DFT results

intermetallic V2Rh3 in Immm / r2SCAN+SOC / cell volume per atom: 14 Å³/atom
PdSnF6 (palladium tin fluoride) in R-3m / PBEsol / cell volume per atom: 13 Å³/atom
intermetallic Ni3AgAl2 in P4/mmm / TM / cell volume per atom: 12 Å³/atom
Co2Pt3 in I4/mmm, Mn substituting for Co, 1 in 10 / HSE06 / density of states N(E) averaged over approximately E_F ± 0.4 eV: 0.317 states/eV per atom / spin polarisation of the electronic states near the Fermi level: -25.63 % / total magnetization of the cell: 28.8 μ_B / maximum local spin moment: 4.184 μ_B
MgZnS2 (magnesium zinc sulfide) in P3m1, (11-20) surface, film thickness 9.7 Å / HSE06 / ionization potential (IP): 6.9 eV
La2H4BrCl in P2/m / r2SCANh (remark: doubtful: it includes the strain energy of another functional's geometry) / ΔE_mix vs. R-3m LaH2Br and R-3m LaH2Cl: 0.394 meV/atom
Y6PtTe3S2 in C2/m, bromine substituting for sulfur, 1/8 substitution / r2SCAN / ΔE_sub: 1.9 eV
ErPdAsP(100) in P4/nmm, film thickness 5.8 Å / PBEsol / calculated E_gap: 0.0 eV
Hf5Nb4C6 (hafnium niobium carbide) in P1 / HSE03 / density of states N(E) averaged over approximately E_F ± 0.4 eV: 0.280 states/eV per atom
Y6GaTe5 (yttrium gallium telluride) in C2/m, neutral vacant tellurium site (site 2 of 3), calculated in a cell of 36 atoms / r2SCAN+SOC / density of states N(E) averaged over approximately E_F ± 0.4 eV: 0.454 states/eV per atom
Ca3PbGe2O8 in C2 / HSE06 / K_0: 92 GPa
SbTeSe(100) in C2/m, film thickness 6.3 Å / PBEsol / work function φ: 5.3 eV
HgZnTe2 (mercury zinc telluride) in Pna2_1, (010) surface, film thickness 8.9 Å / r2SCAN+rVV10 / ionization potential (IP): 5.4 eV
intermetallic HfNi2Ru4Zn in Amm2 / MACE-MPA-0 (machine-learned potential) / K_0: 169 GPa
4H(b)-tantalum diselenide, gold substituting for tantalum (site 2 of 2), 1/12 substitution / rVV10 / ΔE_sub: 3.4 eV
CdHg2S3 (cadmium mercury sulfide) in Cc, (010) surface, film thickness 6.2 Å / PBEsol+D3(BJ) / electron affinity: 4.5 eV
intermetallic TaNbRu5Co in P4/mmm, platinum substituting for cobalt, 1/4 substitution / PET-OMat-S (machine-learned potential) / ΔE_sub: -1.0 eV
Pt5PbSi (platinum lead silicide) in P4/mmm, neutral lead self-interstitial, calculated in a cell of 28 atoms / HSE06 / density of states N(E) averaged over approximately E_F ± 0.4 eV: 0.264 states/eV per atom
RbCdInI4Br2 in C2 / r2SCAN / calculated E_gap: 2.4 eV
intermetallic PtAgCu2 in P4/mmm, nickel substituting for silver, 1/8 substitution / PBEsol / ΔE_sub: 0.4 eV
CuAl2-type iron digermanide / r2SCAN+rVV10 / density of states N(E) averaged over approximately E_F ± 0.4 eV: 0.404 states/eV per atom / spin polarisation of the electronic states near the Fermi level: -5.20 % / maximum local spin moment: 1.994 μ_B [expt.: ordered moment 1 μB (for Fe, 4.2 K, approximate)]
SrWO4 in P2/c / PET-OMat-S+D3(BJ) (machine-learned potential) / K_0: 81 GPa [expt.: SrWO4 (I41/a): bulk modulus 64 GPa]
HfRu2Ge (hafnium ruthenium germanide) in Fm-3m, (110) surface, film thickness 6.6 Å / r2SCAN+SOC / work function φ: 4.3 eV
Mg6CrNiO8 (magnesium chromium nickel oxide) in P4/mmm, neutral nickel antisite on the magnesium site (site 2 of 3), supercell size: 32 atoms, reference: pure elements / PBEsol / energy of formation: 4.3 eV